Computed values

## CeAuGe (P6₃/mmc)
DFT (r2SCAN) results
number of 4s electrons per germanium atom in filled states: 1.4
occupied Ge 4s band center relative to the Fermi level: -8.82 eV
number of 4p electrons per germanium atom in filled states: 3.2
occupied Ge 4p band center relative to the Fermi level: -2.61 eV

## Nb₃As₂ (P4/m)
DFT (r2SCAN) results
number of 4d electrons per niobium atom in filled states: 4.4
occupied Nb 4d band center relative to the Fermi level: -2.75 eV
number of 4s electrons per arsenic atom in filled states: 1.4
occupied As 4s band center relative to the Fermi level: -12.30 eV
number of 4p electrons per arsenic atom in filled states: 3.5
occupied As 4p band center relative to the Fermi level: -4.53 eV

## TaV2Ga2 (P4/mbm)
DFT (r2SCAN) results
number of 5d electrons per tantalum atom in filled states: 4.0
occupied Ta 5d band center relative to the Fermi level: -1.91 eV
number of 3d electrons per vanadium atom in filled states: 4.0
occupied V 3d band center relative to the Fermi level: -1.52 eV
number of 4s electrons per gallium atom in filled states: 1.1
occupied Ga 4s band center relative to the Fermi level: -7.25 eV

## Cs3HClF (P21/m)
r²SCAN+rVV10 results
number of 5p electrons per cesium atom in filled states: 5.9
VBM-referenced center of mass of the occupied Cs 5p partial DOS: -8.05 eV
number of 1s electrons per hydrogen atom in filled states: 1.6
VBM-referenced center of mass of the occupied H 1s partial DOS: -0.08 eV
number of 3p electrons per chlorine atom in filled states: 5.8
VBM-referenced center of mass of the occupied Cl 3p partial DOS: -2.60 eV

## Cs₂KInAs₂ (Ibam)
r²SCAN+rVV10 results
number of 5p electrons per indium atom in filled states: 1.8
number of 4s electrons per arsenic atom in filled states: 1.7
VBM-referenced center of mass of the occupied As 4s partial DOS: -9.38 eV
number of 4p electrons per arsenic atom in filled states: 4.3
VBM-referenced center of mass of the occupied As 4p partial DOS: -1.07 eV

## L12 scandium trialuminide (Pm-3m)
DFT (r2SCAN) results
number of 3d electrons per scandium atom in filled states: 2.2
occupied Sc 3d band center relative to the Fermi level: -2.13 eV
number of 3p electrons per aluminum atom in filled states: 2.2
occupied Al 3p band center relative to the Fermi level: -3.65 eV

## C₁₇H₁₃N₃O (P-1)
r²SCAN+rVV10 results
number of 2p electrons per nitrogen atom in filled states: 3.6
VBM-referenced center of mass of the occupied N 2p partial DOS: -4.60 eV

## TiNb3N4 (Pm-3m)
DFT (r2SCAN) results
number of 3d electrons per titanium atom in filled states: 2.5
occupied Ti 3d band center relative to the Fermi level: -3.62 eV
number of 4d electrons per niobium atom in filled states: 3.5
occupied Nb 4d band center relative to the Fermi level: -4.55 eV
number of 2p electrons per nitrogen atom in filled states: 4.1
occupied N 2p band center relative to the Fermi level: -6.18 eV

## Ba₄CaCl₁₀ (R-3m)
r²SCAN+rVV10 results
number of 5p electrons per barium atom in filled states: 6.0
VBM-referenced center of mass of the occupied Ba 5p partial DOS: -10.64 eV
number of 3p electrons per chlorine atom in filled states: 5.8
VBM-referenced center of mass of the occupied Cl 3p partial DOS: -1.41 eV

## TlBaNpS₄ (I4mm)
r²SCAN+rVV10 results
number of 5f electrons per neptunium atom in filled states: 3.9
VBM-referenced center of mass of the occupied Np 5f partial DOS: -1.22 eV
number of 3p electrons per sulfur atom in filled states: 4.6
VBM-referenced center of mass of the occupied S 3p partial DOS: -2.03 eV

## TiRhIr₂Al₄ (R-3m)
DFT (r2SCAN) results
number of 3d electrons per titanium atom in filled states: 3.1
occupied Ti 3d band center relative to the Fermi level: -1.94 eV
number of 4d electrons per rhodium atom in filled states: 8.5
occupied Rh 4d band center relative to the Fermi level: -3.44 eV
number of 5d electrons per iridium atom in filled states: 8.2
occupied Ir 5d band center relative to the Fermi level: -3.55 eV

## Ba2CaPt4Bi3 (P-4m2)
r²SCAN+rVV10 results
number of 5p electrons per barium atom in filled states: 6.0
occupied Ba 5p band center relative to the Fermi level: -13.80 eV
number of 5d electrons per platinum atom in filled states: 9.3
occupied Pt 5d band center relative to the Fermi level: -3.03 eV
number of 6s electrons per bismuth atom in filled states: 1.8
occupied Bi 6s band center relative to the Fermi level: -11.40 eV